DFT results

HSE06-D3(BJ)//r2SCAN+rVV10 run on a-Si3N4 surface bearing 4.3 NH2 groups and 4.3 NH groups per nm², methoxo(methyl)bis(methylcyclopentadienyl)hafnium adsorbed, surface cell area 1.16 nm² (remark: not checked against measurements; one patch of a glass that a learned potential made; the slab has a lower form) finished: molecular adsorption energy, E(surface + molecule) − E(surface) − E(molecule) = -1.20 eV
r2SCAN+rVV10 run on bare (0001) face of ruthenium, dicarbonyl(cyclopentadienyl)(ethyl)ruthenium adsorbed on a full inhibitor layer of acetylacetone (enol) (bound by Hacac → C5H7O2* + ½ H2; 2.5 per nm²), less one molecule per cell,, surface cell area 1.57 nm² (remark: not checked against measurements; it binds more strongly between the inhibitors) finished: molecular adsorption energy, E(surface + molecule) − E(surface) − E(molecule) = -0.92 eV
optB88-vdW//r2SCAN+rVV10 run on bare (110) face of tungsten, bis(acetylacetonato)dioxomolybdenum adsorbed on a full inhibitor layer of aniline (bound by aniline → C6H6N* + ½ H2; 2.0 per nm²), less one molecule per cell,, surface cell area 1.48 nm² (remark: not checked against measurements) finished: molecular adsorption energy, E(surface + molecule) − E(surface) − E(molecule) = -5.29 eV
rev-vdW-DF2//r2SCAN+rVV10 run on amorphous SiO2 with 4.1 OH/nm², tetrakis(dimethylamido)zirconium adsorbed, surface cell area 1.45 nm² (remark: not checked against measurements; one patch of a glass that a learned potential made; the slab has a lower form) finished: molecular adsorption energy, E(surface + molecule) − E(surface) − E(molecule) = -1.27 eV
rev-vdW-DF2//r2SCAN+rVV10 run on amorphous Al2O3 with 7.2 OH/nm², isopropanol adsorbed, surface cell area 1.11 nm² (remark: not checked against measurements; one patch of a glass that a learned potential made; the slab has a lower form) finished: molecular adsorption energy, E(surface + molecule) − E(surface) − E(molecule) = -1.11 eV